r2SCAN+rVV10 gives R-3 CrGeTe3(0001) on R-3m Sb2Te3(0001) a work of separation of 0.261 J/m², a shortest distance across of 3.86 Å and an interface dipole of -0.0482 eV.